Calculated properties

When the (0001) surface of Fe9PtPd2 (P-3m1) (6.4 Å film) is calculated with PBEsol+SOC, the net magnetic moment μ is 2.2 Bohr magnetons per atom.